DFT results

formula  space group  system  functional  remark  result
ordered In2Se2.5S0.5  Cm  +2.4% [010] uniaxial strain, lateral dimensions fixed  HSE06+D3(BJ)  -  calculated Eg (direct) 1.176 eV; strain-induced change in total energy 4.525 meV/atom; σ_uniaxial (tensile > 0) 2.432 GPa
Ti3Sn  Pm-3n  -  mBEEF  -  formation energy from the elements -0.34 eV atom⁻¹
MgLa2  Cmcm  ε_biax = +1% in the (001) plane  N12-SX  -  calculated band gap 0.00 eV
CsRbLi3Br5  Cm  -  GGA-PBEsol  -  electron effective mass m* 0.35 m_0
NaLaAuP  F-43m  -  r²SCAN  -  average volume per atom 23.2 A^3/atom
VTa5Pt2  P-4m2  -  r²SCAN  -  mass per unit volume 16.70 g cm⁻³; average nearest-neighbor distance 2.625 Å; a-axis lattice constant 5.135 Å; cell parameter along the c axis 5.076 Å; mean distance d_avg of the 14 nearest atoms from the V site 2.970 Å
La2AsSe  P4/mmm  -  HISS  -  elastic Debye temperature θD 290.6 K
TiIrRh2  P4/mmm  -  r²SCAN  -  near-Fermi-level density of states (DOS, window half-width ≈ 0.4 eV) 0.790 states/eV per atom; maximum zone-centre vibrational frequency of the computational cell 263.9 cm^-1
ordered InSe0.25S0.75  Cm  -  MACE-MPA-0+D3(BJ) (machine-learned potential)  -  formation energy from the elements -0.58 eV atom⁻¹
BaYB2O6  R-3  -  WC  doubtful: the average over energy may be far from the value at the Fermi level itself, and can even change the other way  near-Fermi-level density of states (DOS, window half-width ≈ 0.2 eV) 0.856 states/eV per atom
Cd2OSe  Pnma  -  SevenNet-l3i5 (machine-learned potential)  -  formation energy from the elements -0.72 eV atom⁻¹
GeZr3C3Sn  Amm2  on the lattice of GeTa3C3Sn  OFR2  -  near-Fermi-level density of states (DOS, window half-width ≈ 0.2 eV) 0.301 states/eV per atom
BaLaScHfO6  R3  -  SevenNet-0 (machine-learned potential)  doubtful: the cell and its end members may not have kept one structure  mixing enthalpy with respect to R3 BaLa2HfO6 and R3 BaSc2HfO6 -10.17 meV/atom
Na2CaCl4  Cmmm  -  r²SCAN  -  static dielectric constant ε0 5.0
SrMg2AuGa  I4mm  -  PET-OMAD-S (machine-learned potential)  -  lowest optical-branch frequency at the BZ center (negative for an imaginary mode) 76.96 cm^-1
LaAg2InO4  P-3m1  -  LDA  -  average volume per atom 16.7 A^3/atom